DFT results

[r2SCAN on r2SCAN+rVV10 geometries] amorphous SiO2 with 4.1 OH groups/nm², intact adsorbed HfBr4, coverage 0.69 × 10¹⁴ cm⁻² (remark: one small patch, and a learned potential made the glass; the surface is metastable, as it has a lower form): vacuum-level shift upon adsorption (vs. the adsorbate-free surface) = 0.61 eV